DFT results

ZrO2, polar orthorhombic phase (Pca21), in-plane lattice fixed to the polar phase's (111) plane at -2% biaxial strain, most stable orientation of this phase
functional: DFT (LDA)
remark: not checked against measurements
ΔE relative to the polar Pca2_1 film: -0.3 meV per formula unit

HfO2 (Pca21), migration of the Be interstitial, path: the lowest for long-range travel along one line, charge +2
functional: DFT-r2SCAN
remark: not checked against measurements
activation energy for migration: 0.87 eV
migration volume (positive if pressure raises the barrier): -0.3 Å3
dE_m/dε for in-plane biaxial strain, (001) plane (ε > 0 in tension): 12 meV/%
strain derivative of the migration barrier for uniaxial stress along [100] (tensile strain positive): 16 meV/%